{"formula": "a-SiO2 slab with 4.1 surface OH per nm²", "case": "reaction [C6H5O3P]H* + MoCl5 → [C6H5O3P]MoCl4* + HCl at a full inhibitor layer of phenylphosphonic acid (bound by PhPO3H2 + OH* → PC6H6O3* + H2O; 3.4 per nm²), 10 Pa gas pressure, 1.45 nm² cell", "xc": "transition-state theory on r2SCAN+rVV10", "remark": "not checked against measurements; from a constrained structure, not a true saddle; one patch of a glass that a learned potential made; the products lie above the transition state; the slab has a lower form; with estimated vibrations", "Ea(from adsorbed state, 400 °C) in the Arrhenius rate law [eV]": 0.52, "log10 of the frequency factor for reaction of the adsorbed molecule in s⁻¹ at 400 °C": 12.2, "log10[k(400 °C)/s⁻¹] for the adsorbed precursor state reacting": 8.3, "log10 of the reaction probability at 400 °C": -8.1}
{"formula": "Hf(OEt)4 adsorbed on amorphous Al2O3 with 7.2 OH per nm²", "case": "undissociated, 0.45 molecules/nm²", "xc": "r2SCAN+rVV10", "remark": "not checked against measurements; one small patch, and a learned potential made the glass; counts from the monomer, though the vapour can be largely dimers; the surface is metastable, as it has a lower form; a bond of the surface opens", "adsorption energy (negative if bound) [eV]": -2.85}
{"formula": "dissociative electron ionisation of an isolated WO2I molecule giving neutral WO2, I⁺ and 2 outgoing electrons", "xc": "CCSD(T)//ωB97X-D3(BJ)", "remark": "not checked against measurements; some of this molecule's thresholds have a large triples correction; includes a large, rough spin-orbit shift", "thermochemical reaction threshold ΔE(0 K) [eV]": 13.61}
{"formula": "diamond-cubic Ge", "sg": "Fd-3m", "case": "Se on Ge's site", "xc": "DFT-HSE06", "remark": "a further charge may be stable; a charge may not be stable; this method missed its lab check", "maximum stable charge state, q_max [e]": 2}
{"formula": "amorphous phase of In-Ga-Zn-O with 4:1:1 cation stoichiometry", "case": "O atom (neighbours Zn at 2.08 Å (which has 4 O), In at 2.09 Å (6 O), In at 2.11 Å (5 O), In at 2.21 Å (6 O)), pristine, quenched model 3", "xc": "LAK ΔSCF on r2SCAN geometries", "remark": "not checked against measurements; a learned potential made the glass", "XPS chemical shift ΔEb of the O 1s level relative to its mean in the defect-free film [eV]": 0.12}
{"formula": "gaseous NiPr", "case": "name: isopropylnitrene", "xc": "PBE0-D3(BJ)//ωB97X-D3(BJ)", "remark": "this method's mean absolute error is over its lab check's limit", "adiabatic electron affinity EA_ad [eV]": 0.23}
{"formula": "amorphous phase of In-Ga-Zn-O with 10:1:1 cation stoichiometry", "case": "O atom (neighbours Zn at 1.94 Å (which has 4 O), Ga at 1.99 Å (5 O), In at 2.19 Å (6 O), In at 2.37 Å (6 O); 1.52 Å from the defect) at an O vacancy (charge +2; the missing O was bonded to 3 In and 1 Zn; nearest metals Zn at 2.1 Å, In at 2.2 Å, In at 2.3 Å, In at 2.3 Å and Ga at 3.4 Å)", "xc": "DFT-r2SCAN", "remark": "not checked against measurements; a learned potential made the glass; without the cell's charged background, about 0.2 eV higher per unit of positive charge; with the core hole its sign may differ", "O 1s binding energy shift without final-state effects, relative to the O average in the defect-free film [eV]": 0.36, "defect-induced initial-state shift in the O 1s binding energy of the same atom [eV]": 0.84}
{"formula": "PtSi", "sg": "Pnma", "case": "free-standing 1.12 nm thick (100) film, 16 atomic layers, both faces Si-terminated and cut 0.96 Å above the next Pt layer, 300 K, current along [010]", "xc": "DFT-r2SCAN", "remark": "not checked against measurements", "Sharvin conductance per unit width [G₀/nm]": 6.12, "ballistic electrical conductance divided by cross-section area [×10¹⁵ S/m²]": 0.423, "ballistic conductance per unit area relative to bulk": 0.984, "conductivity normalised by its bulk value at the same constant τ": 0.945}
{"formula": "cyclo[C(CCH)CCCHCH]* on Ir(211)", "xc": "rev-vdW-DF2", "minimum bond length from adsorbed-species carbon to surface iridium [Å]": 1.99, "longest C-C bond length in the adsorbate [Å]": 1.48}
{"formula": "Cl-terminated Si0.5Ge0.5(100)-(2×1) (one Cl per dimer atom)", "case": "one impact of a neutral 25 eV Ar atom, incident along the normal, aimed at a point 0.1 Å from the middle of the widest gap between the top atoms, on a line that passes 1.85 Å from Ge 1.2 Å below the top and 0.23 Å from Ge 2.5 Å below the top, slab at 0 K, depths below the host's highest atom, negative above it", "xc": "r2SCAN molecular dynamics", "remark": "one trajectory, not a mean", "nearest-neighbor distance of the projectile at t = 237.8 fs [Å]": 3.90}
{"formula": "(2×2)-O/Ru(0001) (0.25 ML, hcp hollow)", "case": "C atom (bonded to O and S, and to 3 Ru of the surface) of intact adsorbed COS, areal coverage of 0.99 per square nanometer", "xc": "r2SCAN on r2SCAN+rVV10 geometries", "remark": "partly dissociated, with a bond stretched by over 18%; at best metastable, as a reacted form is lower", "ground-state partial charge on C from Bader analysis [e]": 0.60, "Bader atomic charge q(C) in the core-hole final state, hole charge counted [e]": -0.19, "Bader electron gain ΔN of the adsorbate in response to core ionization (overestimates the transferred charge)": 1.07}
{"formula": "amorphous InGaZnO4 of low density (4.75 g/cm³)", "case": "Ga atom (bonded to 4 O; 3.14 Å from the defect) at interstitial H (charge -1; as H on metal; nearest metals In at 1.8 Å, Ga at 2.7 Å, Zn at 2.8 Å, Ga at 3.1 Å and In at 3.3 Å)", "xc": "HSE06 on r2SCAN geometries", "remark": "such values missed their lab check; a learned potential made the glass; usually not the lowest form at this charge", "⁷¹Ga C_Q [MHz]": -11.2}
{"formula": "surface reaction CH2OH(ads) → CHOH(ads) + H(ads) on the Mo/N-terminated (001) plane of β-Mo2N", "xc": "harmonic transition-state theory on rev-vdW-DF2", "remark": "this method missed its lab check on barriers; the program warned about an electronic state", "log10 of the forward rate constant in s⁻¹ at 200 °C": 6.9, "log10 of the forward rate constant in s⁻¹ at 300 °C": 7.9, "log10 of the forward rate constant in s⁻¹ at 400 °C": 8.7, "log10 kb (s⁻¹ per site, unit coverages) at 300 °C": 6.8}
{"formula": "Mo(110) (clean surface)", "case": "C atom (bonded to H and 2 C) of intact adsorbed Pt(MeCp)Me3, areal coverage of 0.89 per square nanometer", "xc": "PBEsol ΔSCF on r2SCAN+rVV10 geometries", "remark": "its lab check passed, but had no case like this; partly dissociated, with a bond stretched by over 18%", "EB(C 1s) (EF = 0, calibrated to one experimental line) [eV]": 283.81}
{"formula": "gaseous Ca(OiPr)2", "xc": "PBE0-D3(BJ)", "magnitude of the dipole moment [D]": 0.70, "HOMO level [eV]": -6.55, "theoretical ε_LUMO − ε_HOMO [eV]": 5.25, "zero-point energy (ZPE) [kJ mol⁻¹]": 509.3, "entropy at 298 K and standard pressure [J/(mol K)]": 489, "harmonic vibrational frequency of the most intense IR band [1/cm]": 1215}
{"formula": "gaseous RuHCl", "case": "name: chlorohydridoruthenium", "xc": "CCSD(T)//ωB97X-D3(BJ)", "remark": "not checked against measurements", "vertical detachment energy (VDE) of the anion [eV]": 2.32}
{"formula": "a free-standing (100) film of 8 cation layers cut from tetragonal (P42/nmc) HfO2", "case": "indexed on a 3.6 × 3.6 × 5.2 Å cell, with 4 H2O taken up on each face per 37 Å² cell", "xc": "PBEsol on r2SCAN+rVV10 geometries", "remark": "not checked against measurements", "ΔE_bulk of the parent phase relative to the m-phase (P21/c) [meV per cation]": 134.8}
{"formula": "w-AlN:In with In at 16.7% of cation sites", "case": "(0001) film, +2% biaxial strain, one Al40In8N48 SQS", "xc": "r2SCAN+rVV10", "remark": "not checked against measurements", "c-axis longitudinal acoustic velocity with piezoelectric stiffening [km/s]": 9.22}
{"formula": "reaction Ti(N(CH3)2)2Cl2* → Ti(N(CH3)2)Cl2* + N(CH3)2* on Si-terminated C54-TiSi2(111)", "xc": "r2SCAN+rVV10//rev-vdW-DF2", "remark": "the same calculation in rev-vdW-DF2 missed its lab check", "reaction barrier measured from the adsorbed reactant [eV]": 0.32, "ETS relative to the gas-phase reactant [eV]": -1.52}
{"formula": "Al(CH3)3Cl* fragmentation step giving Al(CH3)2Cl* + CH3* on an Rh(211) slab", "xc": "harmonic transition-state theory on optB88-vdW//rev-vdW-DF2", "remark": "the same calculation in rev-vdW-DF2 missed its lab check on barriers; a pose with a barely broken bond is lower", "log10 of the forward rate constant in s⁻¹ at 200 °C": 12.6, "log10 of the forward rate constant in s⁻¹ at 300 °C": 12.7, "log10 of the forward rate constant in s⁻¹ at 400 °C": 12.8}
{"formula": "amorphous In-Ga-Zn oxide (In:Ga:Zn = 1:1:4)", "case": "Zn atom (bonded to 3 O; to 4 O without the defect; 1.94 Å from the defect) at an O vacancy (charge 0; the missing O was bonded to 4 Zn; nearest metals Zn at 1.7 Å, Zn at 1.9 Å, Zn at 1.9 Å, Zn at 3.0 Å and In at 3.4 Å)", "xc": "DFT-r2SCAN", "remark": "not checked against measurements; a learned potential made the glass; with the core hole its sign may differ", "Zn 1s binding energy shift without final-state effects, relative to the Zn average in the defect-free film [eV]": 0.58, "defect-induced initial-state shift in the Zn 1s binding energy of the same atom [eV]": 0.64}
{"formula": "adsorbed CH3NH2 on the Si-terminated (011) surface of MnP-type RhSi (axis convention b < a < c)", "xc": "optB88-vdW//rev-vdW-DF2", "remark": "the same calculation in rev-vdW-DF2 missed its lab check", "adsorption energy E_ads (negative = bound) [eV]": -1.45, "ΔEf (vs. CH4(g), NH3(g), H2(g)) [eV]": -0.42}
{"formula": "Al(111) with 3.6 H per nm² on its terrace", "case": "etch step *AlH + *H → AlH2(g) (the Al is an adatom, and takes H from the terrace), 1.10 nm² cell", "xc": "rev-vdW-DF2//r2SCAN+rVV10", "remark": "not checked against measurements", "reaction energy with the adsorbed products as the final state [eV]": -0.60}
{"formula": "gas-phase reaction Sn(NHMe)4 → Sn(NHMe)3 + NHMe", "xc": "a collision-limit estimate on CCSD(T)//PBE0-D3(BJ)", "remark": "not checked against measurements", "log10 of the upper limit to the high-pressure-limit rate constant (s⁻¹) at 200 °C": -10.7, "log10 of the upper limit to the high-pressure-limit rate constant (s⁻¹) at 300 °C": -5.4, "log10 of the upper limit to the high-pressure-limit rate constant (s⁻¹) at 400 °C": -1.7}
{"formula": "GaAs (gallium arsenide)", "sg": "F-43m", "case": "under uniaxial tension along [221], all other stress components relaxed", "xc": "DFT-r2SCAN", "remark": "this method missed its lab check", "ideal tensile strength (ITS, first local maximum in true stress) [GPa]": 13.1, "ideal strength normalized by Young's modulus": 0.101}
{"formula": "bilayer of GaSe-type Ga2SSe (Se-Ga-Ga-S from the bottom) on H-MoTe2 midway between AbA BccB and AbA CaaC stacking", "case": "stacking order: bottom → top, anions: uppercase, in-plane lattices: strained to match", "xc": "optB86b-vdW", "remark": "not checked against measurements; sensitive to the choice of valence shells", "energy relative to AbA BccB stacking [meV per unit cell]": 19.50, "interlayer separation measured between the facing planes of atoms [Å]": 3.469}
{"formula": "bare Cu(111) slab", "case": "reaction HfCl4 → HfCl3* + Cl* at a full inhibitor layer of acetylacetone (enol) (bound by Hacac → C5H7O2* + ½ H2; 2.7 per nm²), less one molecule per cell,, 1.48 nm² supercell", "xc": "r2SCAN+rVV10", "transition-state Bader charge of the reacting Cu atom [e]": 0.01, "transition-state Bader charge of the reacting Hf atom [e]": 2.20, "transition-state Bader charge of the reacting Cl atom [e]": -0.62}
{"formula": "an adlayer of atomic P on Mo/Si-terminated tetragonal MoSi2(110)", "case": "1.25 nm² cell", "xc": "rev-vdW-DF2", "remark": "not checked against measurements", "E_f per adsorbate at 14.4 nm⁻² (average, referenced to PH3(g) and H2(g)) [eV]": -0.61, "E_f per adsorbate at 15.2 nm⁻² (average, referenced to PH3(g) and H2(g)) [eV]": -0.54}
{"formula": "gaseous Ru(OAc)", "case": "name: (acetato)ruthenium", "xc": "r2SCAN-D4//ωB97X-D3(BJ)", "remark": "not checked against measurements", "VIE [eV]": 7.71, "adiabatic ionization potential [eV]": 7.23, "adiabatic electron affinity EA_ad [eV]": 1.13}
{"formula": "diamond cubic Si", "sg": "Fd-3m", "case": "Bi on Si's site next to interstitial N, charge +2, atom: N with 3 Si at 1.71 to 1.78 Å, part of the defect", "xc": "r2SCAN ΔSCF", "remark": "such values missed their lab check; one k-point can split like atoms by about 0.3 eV", "N 1s core-level binding energy shift relative to substitutional N on the Si site in charge state -1 [eV]": 0.92, "initial-state term of ΔEB(N 1s) (reference: N on the Si site, defect charge -1) [eV]": 0.57, "final-state component of the N 1s CLS (vs. N_Si with q = -1) [eV]": 0.35}
{"formula": "InAs (indium arsenide)", "sg": "F-43m", "case": "30° Shockley partial dislocation, Burgers vector 1/6⟨112⟩, line along ⟨110⟩, glide plane (111), core structure: glide set, with its core atoms paired along the line, dipole array with cores 21 Å apart", "xc": "DFT-r2SCAN", "remark": "not checked against measurements; the cell has little or no gap, so it may not be converged", "smallest bond angle in the indium-core dislocation structure [°]": 89, "maximum bond angle at the In core [°]": 128}
{"formula": "Ni–Zn pair (neutral atoms, isolated)", "case": "classical trajectories on the repulsive branch of the lowest potential curve found, at the stated c.m. energy", "xc": "scalar-relativistic MP2", "remark": "not checked against measurements; far from CCSD(T), as second order isn't enough", "momentum transfer cross-section σmt at a collision energy of 100 eV [Å²]": 3.52, "momentum transfer cross-section σmt at a collision energy of 300 eV [Å²]": 2.20}